formula & space group & method & net magnetic moment [μB/atom] \\
\hline
monoclinic RbSc₂Br₆ & C2/m & r²SCAN+rVV10 & 0.00 \\
tetragonal Zr₅AlSn₂ & I4/mcm & DFT (r2SCAN) & 0.06 \\
RbGdCdSe3 & Cmcm & r²SCAN+rVV10 & 0.00 \\
orthorhombic Hf₆Fe₅Cu & Immm & DFT (r2SCAN) & 0.00 \\
NiAs-type MnSe & - & DFT (r2SCAN) & 0.00 \\
K2CoI4 & P21/m & r²SCAN+U+rVV10 & 0.00 \\
trigonal CrPaSiO₆ & P3̄1c & r²SCAN+U & 0.00 \\
hexagonal Cr₄InGeN₂ & P6̄m2 & DFT (r2SCAN) & 0.00 \\
rhombohedral CeGdS₂ & R3̄m & DFT (r2SCAN) & 0.00 \\
triclinic KIrH₂Cl₈ & P1̄ & r²SCAN+rVV10 & 0.00 \\
monoclinic Y₆Ag₂C & P2₁/c & DFT (r2SCAN) & 0.00 \\
trigonal FeCrIrO₆ & P3̄1c & r²SCAN+U & 0.56 \\
monoclinic U₂Mo₃Ge₄ & P2₁/c & DFT (r2SCAN) & 0.49 \\
MnPt6Cu5 & P2/m & DFT (r2SCAN) & 0.00 \\
tetragonal Y₅Ir₄Ag & P4/mmm & DFT (r2SCAN) & 0.00 \\
tetragonal Na₂SrNpF₈ & I4̄m2 & DFT (r2SCAN) & 0.25 \\